When the reaction TiCpCl2* → TiCl2* + (Cp)* on Si-terminated C54-TiSi2(111) is calculated with optB88-vdW//rev-vdW-DF2 (remark: this method puts whole depositions too far uphill; the surface itself rearranges), the ΔE of reaction with adsorbates at infinite separation is 0.41 eV.
We ran r2SCAN with HSE06 band edges on Y on Al's site in zinc-blende AlP (F-43m) (in the growth that favours it most, with chemical potentials relative to the elements of -3.71 eV for Y and -1.45 eV for Al) (remark: the defect may not keep this charge in a larger cell; not checked against measurements) and found that its E_form at the VBM (q = -1) is 5.17 eV.
We ran LAK with a full core hole on r2SCAN geometries on an O atom (neighbours Ga at 1.86 Å (which has 4 O), Zn at 1.95 Å (4 O), In at 2.13 Å (6 O); 1.99 Å from the defect) at an O vacancy (charge +2; the missing O was bonded to 2 Ga and 1 Zn; nearest metals Ga at 2.1 Å, Zn at 2.2 Å, Ga at 2.6 Å, Zn at 3.0 Å and In at 3.2 Å) in InGaZnO4 with an amorphous structure (spectrum broadened by 1 eV, photon energies calibrated using the experimental ZnO peak) (remark: not checked against measurements; a learned potential made the glass) and found that its O K-edge absorption cross section at the 1st of 4 peaks is 0.97 Mb, its O K-edge XAS intensity at the top of peak 2 of 4 (as a cross section) is 0.88 Mb, its oxygen K-edge X-ray absorption cross section at peak 3 of 4 is 0.50 Mb and its peak absorption cross section σ_peak at the oxygen K edge (4th peak out of 4) is 0.46 Mb.
We ran scalar-relativistic ωB97M-V on a free pair of neutral helium and rubidium atoms (lowest state found, E(AB) − E(A) − E(B)) (remark: not checked against measurements) and found that its V(r = 0.07 Å) is 8898.9 eV, its V(r = 0.1 Å) is 5216.6 eV, its V(r = 0.125 Å) is 3629.9 eV, its V(r = 0.15 Å) is 2635.7 eV, its V(r = 0.2 Å) is 1517.4 eV and its V(r = 0.25 Å) is 961.1 eV.
We ran r2SCAN+rVV10 on acetic acid adsorbed on Co(0001), with a full layer of H in fcc hollows (adsorbed as the whole molecule, 1.19 per square nanometre) and found that its deformation energy of the substrate is 0.00 eV, its energy cost of distorting the adsorbate from its free geometry to its adsorbed geometry is 0.00 eV, its interaction energy of the deformed adsorbate and surface is -0.36 eV and its change in nonlocal dispersion energy on adsorption is -0.25 eV.
When the vacancy-F pair (V_Ga–F_N) in gallium nitride (GaN) (spin magnetic moments of 1 and 2 μB in charge states +2 and +1, respectively) is calculated with DD-r2SCAN (remark: the spin is unsure; may be a broken-symmetry spin state; other motions may carry the capture; such barriers missed their lab check, and real ones can be far lower), the Marcus electron-capture barrier, q = +2 is 2.19 eV.
We ran RPBE//rev-vdW-DF2 on the reaction SiBrI3* → SiI3* + Br* on Si-terminated NbSi2(10-12) (remark: not checked against measurements) and found that its ΔE of reaction with adsorbates at infinite separation is -1.22 eV.
We ran optB88-vdW//rev-vdW-DF2 on the surface reaction HCOOH_ads → CHOH_ads + O_ads on Mo(110) with 8.9 × 10¹⁴ cm⁻² of preadsorbed Cl (1.12 nm² of surface per periodic cell) (remark: the same calculation in rev-vdW-DF2 missed its lab check on clean surfaces' barriers; the layer rearranges into a higher form than its reference, and a lower one may exist) and found that its activation energy (Ea) relative to the adsorbed reactant state is 0.61 eV and its reverse activation barrier from the separately adsorbed products is 0.88 eV.
We ran r2SCAN-D4/SMD//B3LYP-D4 on aqueous Ge-O scission with OH⁻ as the etching species (Ge(OH)F2-OGe(OH)3 cluster for GeO2) (3 additional explicit water molecules, 1 M etchant, associative mechanism) (remark: this method missed its lab check) and found that its ΔG‡ at 25 °C (maximum rise in G from the reactants or any prior minimum) is 46.9 kJ mol⁻¹ and its common logarithm of the transition-state theory (TST) rate per bond per second in 1 molar etchant at 25 °C is 4.6.
We ran LAK on r2SCAN geometries on an O atom (bonded to 4 In; 3.59 Å from the defect) at an O vacancy holding one H (charge +1; as H on metal; the missing O was bonded to 4 In; nearest metals In at 2.0 Å, In at 2.3 Å, In at 2.6 Å, In at 2.7 Å and Ga at 3.4 Å) in a-InGaZnO (In:Ga:Zn = 10:1:1) (remark: such values missed their lab check; a learned potential made the glass) and found that its ¹⁷O C_Q is 2.20 MHz.
We ran r²SCAN on C on O's site in a stack of monoclinic HfO2(010) between TiN(001) electrodes (2.2 Å from the electrode's outer plane at interface 1, at a site bonded to 3 Hf + 1 Ti, 9.4×10¹³ per cm²) (remark: one site in one model; includes another atom's leaving its site; includes a wider rearrangement of the stack; only its sign was checked against measurements) and found that its electron barrier shift (positive for an increase in effective work function) is 0.13 eV.
When the Σ43 (335)[1-10] symmetric tilt grain boundary in fcc Au is calculated with r²SCAN (remark: this method missed its lab check; a lower structure may exist), the GBE is 0.295 J m⁻² and the excess volume per unit area is 0.25 Å.
When COS adsorbed on bare monoclinic HfO2(-111) (coverage 0.76 per nm², intact) is calculated with r2SCAN+rVV10, the Q_Bader(adsorbate), net is -0.14 e and the vacuum level shift upon adsorption is 0.39 eV.
We ran LAK on r2SCAN geometries on an O atom (bonded to 1 In and 2 Ga at 1.87 to 2.17 Å) in amorphous indium-gallium oxide (2:1 In:Ga) (melt-quench model no. 2, without defects) (remark: such values missed their lab check; a learned potential made the glass; the sign means little, as η is near 1) and found that its ¹⁷O C_Q is -4.26 MHz.
When substitutional Al at a site 2.2 Å below the Rh(111) surface is calculated with BEEF-vdW on rescaled rev-vdW-DF2 geometries (remark: the same calculation in rev-vdW-DF2 missed its lab check on pure metals), the Al_Rh defect formation energy with chemical potentials from solid Al and solid Rh is -2.12 eV and the impurity segregation energy, E(this site) − E(same site type 4.3 Å deep) is -0.40 eV.
We ran r²SCAN on the N-for-O substitution in amorphous Ga-Zn oxide with 1 Ga to every 1 Zn (charge 0, with N bonded to Ga at 1.89 Å, Zn at 1.96 Å, Zn at 2.05 Å, Zn at 2.24 Å) (remark: a learned potential made the glass) and found that its Bader effective charge of that N is -1.23 e.